Computed values

Within GGA-PBEsol, perovskite-type Rh₃GdB ([110], [001] shear strain component = +3%) is found to have a mean nearest-neighbour distance of 2.248 angstrom, a shortest Rh–neighbor distance in the first coordination shell of 2.082 angstrom and a d_max from Rh to its first coordination shell of 2.082 angstrom.
Ba3ZrHf2O9 in P4/mmm (on the lattice of Pb3ZrHf2O9) was studied in LDA, where its mean nearest-neighbour distance equals 2.210 angstrom and its average Ba-site bond length (12 nearest neighbors) equals 2.892 angstrom.
Within GGA-PBEsol, Si₂CGe in #31 ([001], [010] shear strain component = +3.6%) is found to have a mean nearest-neighbour distance of 2.015 angstrom, a shortest Si–neighbor distance in the first coordination shell of 1.901 angstrom and a d_max from Si to its first coordination shell of 1.983 angstrom.
GeIn₂S₂Te₂ in #160 (in the GeAs₂S₂Te₂ lattice) was studied in rev-vdW-DF2, where its mean nearest-neighbour distance equals 2.708 angstrom and its average In-site bond length (6 nearest neighbors) equals 2.928 angstrom.
A sheet of BiGaSe2Te (on the lattice of BiSbSe2Te) was studied in GGA-PBE, where its mean nearest-neighbour distance equals 2.834 angstrom, its separation of the outermost nuclei along the surface normal equals 6.683 angstrom and its average Ga-site bond length (6 nearest neighbors) equals 2.867 angstrom.
ordered NiSi₀.₂₅Ge₀.₇₅ in #6 (+3% biaxial strain in (010), no Poisson relaxation) was studied in GGA-PBE, where its mean nearest-neighbour distance equals 2.375 angstrom, its shortest Si–neighbor distance in the first coordination shell equals 2.309 angstrom and its d_max from Si to its first coordination shell equals 2.504 angstrom.
Within GGA-PBE, AuAg₃ in #221 (in the Ag₃In lattice) is found to have a mean nearest-neighbour distance of 2.996 angstrom and an average Au-site bond length (12 nearest neighbors) of 2.996 angstrom.
Within GGA-PBE, SnSi5 in P3m1 (on the lattice of GeSi5) is found to have a mean nearest-neighbour distance of 2.337 angstrom and an average Sn-site bond length (4 nearest neighbors) of 2.486 angstrom.
ZnHgSeTe in #160 (uniaxially strained by -3% along [0001], zero transverse strain) was studied in GGA-PBE, where its mean nearest-neighbour distance equals 2.561 angstrom, its shortest Hg–neighbor distance in the first coordination shell equals 2.695 angstrom and its d_max from Hg to its first coordination shell equals 2.807 angstrom.
Within GGA-PBEsol, ordered W₀.₇₅Mo₀.₂₅ in #10 (uniaxially strained by +1.5% along [100], zero transverse strain) is found to have a mean nearest-neighbour distance of 2.729 angstrom, a shortest W–neighbor distance in the first coordination shell of 2.728 angstrom and a d_max from W to its first coordination shell of 2.778 angstrom.
TaGeSi in #107 (in the WGeSi lattice) was studied in GGA-PBE, where its mean nearest-neighbour distance equals 2.673 angstrom and its average Ta-site bond length (10 nearest neighbors) equals 2.688 angstrom.
ordered Sc₀.₅Ga₀.₅N in #123 (in the ScAlN₂ lattice) was studied in r²SCAN, where its mean nearest-neighbour distance equals 2.156 angstrom and its average Ga-site bond length (6 nearest neighbors) equals 2.158 angstrom.
GaInPSb in #25 (+2.4% biaxial strain in (100), no Poisson relaxation) was studied in GGA-PBE, where its mean nearest-neighbour distance equals 2.599 angstrom, its shortest Sb–neighbor distance in the first coordination shell equals 2.711 angstrom and its d_max from Sb to its first coordination shell equals 2.838 angstrom.
Within GGA-PBEsol, CuRu₄Ta₂Ti₃ in #99 (+1.6% biaxial strain in (001), no Poisson relaxation) is found to have a mean nearest-neighbour distance of 2.671 angstrom, a shortest Ru–neighbor distance in the first coordination shell of 2.644 angstrom and a d_max from Ru to its first coordination shell of 3.427 angstrom.
Zn2PBr in R3m (on the lattice of Zn2AsBr) was studied in PBE+D3(BJ), where its mean nearest-neighbour distance equals 2.397 angstrom and its average P-site bond length (4 nearest neighbors) equals 2.353 angstrom.
La2In in P63/mmc (on the lattice of Gd2In) was studied in GGA-PBEsol, where its mean nearest-neighbour distance equals 3.172 angstrom and its La-site bond distance averaged over the first neighbor shell equals 3.433 angstrom.
Within r2SCAN+D3(BJ), SnMgO₂ in #11 ([001], [010] shear strain component = +1.2%) is found to have a mean nearest-neighbour distance of 2.022 angstrom, a shortest Mg–neighbor distance in the first coordination shell of 1.979 angstrom and a d_max from Mg to its first coordination shell of 2.004 angstrom.
Within GGA-PBEsol, a sheet of Ga2SeTe2 is found to have a mean nearest-neighbour distance of 2.714 angstrom, a separation of the outermost nuclei along the surface normal of 6.471 angstrom, an a of 3.814 angstrom and an average Ga-site bond length (6 nearest neighbors) of 2.733 angstrom.
LiLaAg2 in P4/mmm (+1.6% uniaxial strain along [110], other dimensions held) was studied in GGA-PBEsol, where its mean nearest-neighbour distance equals 3.097 angstrom, its shortest La–neighbor distance in the first coordination shell equals 3.097 angstrom and its d_max from La to its first coordination shell equals 3.731 angstrom.
Within r²SCAN, Nb₂ZrPb₃O₉ in #123 (+2% biaxial strain in (001), no Poisson relaxation) is found to have a mean nearest-neighbour distance of 2.228 angstrom, a shortest Zr–neighbor distance in the first coordination shell of 2.086 angstrom and a d_max from Zr to its first coordination shell of 2.113 angstrom.
VTaO₅ in #6 (at 12 gigapascals) was studied in LDA (remark: doubtful), where its mean nearest-neighbour distance equals 1.789 angstrom.
Within GGA-PBE, Si₄GeC₃ in #215 (-3% biaxial strain in (001), no Poisson relaxation) is found to have a mean nearest-neighbour distance of 1.963 angstrom, a shortest C–neighbor distance in the first coordination shell of 1.930 angstrom and a d_max from C to its first coordination shell of 1.939 angstrom.
Within GGA-PBE, Sn₈CuPd in #21 (uniaxially strained by +2.4% along [100], zero transverse strain) is found to have a mean nearest-neighbour distance of 2.829 angstrom, a shortest Cu–neighbor distance in the first coordination shell of 2.813 angstrom and a d_max from Cu to its first coordination shell of 2.847 angstrom.
A sheet of ZrSSe was studied in LDA, where its mean nearest-neighbour distance equals 2.562 angstrom, its separation of the outermost nuclei along the surface normal equals 3.183 angstrom, its a equals 3.650 angstrom, its unit-cell parameter b equals 18.95 angstrom and its average Zr-site bond length (6 nearest neighbors) equals 2.589 angstrom.